First-principles data

RPBE//rev-vdW-DF2 run on Al(Me-amd)(CH3) adsorbed on Ni(111), Me-amd: N,N'-dimethylacetamidinate (remark: the same calculation in rev-vdW-DF2 missed its lab check) finished: E_form using solid Al and CH4, NH3 and H2 gases as references = 4.99 eV
RPBE//rev-vdW-DF2 run on MoBr_ad on the Si termination of tetragonal MoSi2(112) already bearing O adatoms at an areal density of 12.1 nm⁻², slab cell with a surface area of 1.24 nm² (remark: the same calculation in rev-vdW-DF2 missed its lab check on clean surfaces; the surface itself rearranges; the layer rearranges into a higher form than its reference, and a lower one may exist; the layer has a lower arrangement that the search missed; may include a further rebuilding of the surface) finished: formation energy relative to Mo(s), HBr(g) and H2(g) = 0.26 eV, E_ads − E_ads(clean surface), positive if weaker = 1.76 eV
r2SCAN+rVV10//rev-vdW-DF2 run on cyclo[C(CH2CH3)(SiH2)CHCHCHCH] ring adsorbed on Si-terminated IrSi(011) (b < a < c setting) (remark: the same calculation in rev-vdW-DF2 missed its lab check) finished: reaction energy to form it from the gases CH4, SiH4 and H2 = 4.82 eV
DFT-r2SCAN run on interstitial carbon near the 4H-SiC(1-100)/SiO2 interface, 5.7 Å into the amorphous SiO2 from interface 1, bonded to 1 O + 1 Si at charge +2, bonded to 1 O + 2 Si at charge -2, Fermi level at the VBM of 4H-SiC, against graphite (remark: one site in one model; not checked against measurements) finished: E^f (q = +1) = 4.00 eV